Within ωB97X-D3(BJ), the gas-phase abstraction Ru(cod)(CO)3 + H → Ru(cyclo[CH2CH2CHCHCH2CHCHCH])(CO)3 + H2 (cod: 1,5-cyclooctadiene) is found to have a Hirshfeld partial charge on the Ru atom of the first product of 0.29 e, a newly formed H–H bond length in the second product of 0.76 Å and a bond order (Mayer) of the H-H bond created in the second product of 1.00.